{"formula": "lithium protactinium plutonium oxide Li2PaPuO6", "sg": "R-3", "xc": "r²SCAN", "nearest neighbours (Li–O) [Å]": 1.95, "nearest neighbours (Pu–O) [Å]": 2.14, "nearest neighbours (Pa–O) [Å]": 2.18}
{"formula": "RuZn3 intermetallic", "sg": "I4/mmm", "xc": "r²SCAN", "nearest neighbours (Ru–Zn) [Å]": 2.63, "nearest neighbours (Zn–Zn) [Å]": 2.63}
{"formula": "magnesium cadmium sulfide MgCdS2", "sg": "I-42d", "xc": "r²SCAN", "nearest neighbours (Mg–S) [Å]": 2.45, "nearest neighbours (Cd–S) [Å]": 2.55}
{"formula": "strontium cadmium bismuth antimonide Sr2CdBiSb", "sg": "Cmc2_1", "xc": "r²SCAN+rVV10", "nearest neighbours (Cd–Bi) [Å]": 2.93, "nearest neighbours (Cd–Sb) [Å]": 2.96, "nearest neighbours (Sr–Bi) [Å]": 3.30}
{"formula": "potassium strontium manganese bromide K2SrMnBr6", "sg": "P2_1/c", "xc": "r²SCAN+U+rVV10", "nearest neighbours (Mn–Br) [Å]": 2.69, "nearest neighbours (Sr–Br) [Å]": 3.00, "nearest neighbours (K–Br) [Å]": 3.25}
{"formula": "RbBa4P3O", "sg": "I4/mcm", "xc": "r²SCAN+rVV10", "nearest neighbours (P–P) [Å]": 2.27, "nearest neighbours (Ba–O) [Å]": 2.52, "nearest neighbours (Ba–P) [Å]": 3.26, "nearest neighbours (Rb–P) [Å]": 3.43}
{"formula": "CuPd3O6", "sg": "Cmmm", "xc": "r²SCAN", "nearest neighbours (Pd–O) [Å]": 1.94, "nearest neighbours (Cu–O) [Å]": 2.09}
{"formula": "TiGa2 intermetallic", "sg": "Cmmm", "xc": "r²SCAN", "nearest neighbours (Ga–Ga) [Å]": 2.61, "nearest neighbours (Ti–Ga) [Å]": 2.67}
{"formula": "Rb2MoBrCl6", "sg": "P1", "xc": "r²SCAN+U+rVV10", "nearest neighbours (Mo–Cl) [Å]": 2.35, "nearest neighbours (Br–Cl) [Å]": 2.94, "nearest neighbours (Rb–Cl) [Å]": 3.27}
{"formula": "Ca(H2PO2)2", "sg": "C2/c", "xc": "r²SCAN+rVV10", "nearest neighbours (H–P) [Å]": 1.41, "nearest neighbours (P–O) [Å]": 1.50, "nearest neighbours (Ca–O) [Å]": 2.27}
{"formula": "MoFeRh14 intermetallic", "sg": "P4/mmm", "xc": "r²SCAN", "nearest neighbours (Fe–Rh) [Å]": 2.67, "nearest neighbours (Mo–Rh) [Å]": 2.67, "nearest neighbours (Rh–Rh) [Å]": 2.67}
{"formula": "iron zinc antimonide FeZnSb2", "sg": "P-3m1", "xc": "r²SCAN", "nearest neighbours (Fe–Zn) [Å]": 2.59, "nearest neighbours (Fe–Sb) [Å]": 2.72}
{"formula": "potassium calcium tantalum phosphide K5CaTaP4", "sg": "Cc", "xc": "r²SCAN+rVV10", "nearest neighbours (Ta–P) [Å]": 2.39, "nearest neighbours (Ca–P) [Å]": 2.94, "nearest neighbours (K–P) [Å]": 3.15}
{"formula": "Y3AgSn3 intermetallic", "sg": "C2/m", "xc": "r²SCAN", "nearest neighbours (Ag–Sn) [Å]": 2.72, "nearest neighbours (Sn–Sn) [Å]": 2.93, "nearest neighbours (Y–Sn) [Å]": 3.09}
{"formula": "potassium molybdenum oxide K2Mo2O7", "sg": "P-1", "xc": "r²SCAN", "nearest neighbours (Mo–O) [Å]": 1.73, "nearest neighbours (K–O) [Å]": 2.62}
{"formula": "Sn3TeSe8", "sg": "R-3m", "xc": "r²SCAN+rVV10", "nearest neighbours (Sn–Se) [Å]": 2.72, "nearest neighbours (Te–Se) [Å]": 2.80}
{"formula": "MgNi3Ga2 intermetallic", "sg": "P6_3/mmc", "xc": "r²SCAN", "nearest neighbours (Ni–Ga) [Å]": 2.37, "nearest neighbours (Mg–Ni) [Å]": 2.68}
{"formula": "Sr2Ag4Sb3As", "sg": "P-4m2", "xc": "r²SCAN+rVV10", "nearest neighbours (Ag–Sb) [Å]": 2.67, "nearest neighbours (Ag–As) [Å]": 2.77, "nearest neighbours (Sr–Sb) [Å]": 3.50}
{"formula": "C14H17F2NO4", "sg": "P-1", "xc": "r²SCAN+rVV10", "nearest neighbours (C–H) [Å]": 1.08, "nearest neighbours (C–O) [Å]": 1.21, "nearest neighbours (C–C) [Å]": 1.33, "nearest neighbours (C–F) [Å]": 1.35, "nearest neighbours (C–N) [Å]": 1.38}
{"formula": "barium aluminum telluride BaAl2Te4", "sg": "I422", "xc": "r²SCAN+rVV10", "nearest neighbours (Al–Te) [Å]": 2.63, "nearest neighbours (Ba–Te) [Å]": 3.60}
{"formula": "C10H16O", "sg": "P21", "xc": "r²SCAN+rVV10", "nearest neighbours (C–H) [Å]": 1.09, "nearest neighbours (C–O) [Å]": 1.21, "nearest neighbours (C–C) [Å]": 1.51}
{"formula": "Ni3Te4Se2", "sg": "C2/m", "xc": "r²SCAN", "nearest neighbours (Ni–Se) [Å]": 2.45, "nearest neighbours (Ni–Te) [Å]": 2.57}
{"formula": "VFe5Al2 intermetallic", "sg": "I4/mmm", "xc": "r²SCAN", "nearest neighbours (Fe–Fe) [Å]": 2.51, "nearest neighbours (V–Fe) [Å]": 2.51, "nearest neighbours (Fe–Al) [Å]": 2.54}
{"formula": "Pd8SnBi2 intermetallic", "sg": "Immm", "xc": "r²SCAN", "nearest neighbours (Pd–Sn) [Å]": 2.79, "nearest neighbours (Pd–Bi) [Å]": 2.80, "nearest neighbours (Pd–Pd) [Å]": 2.82}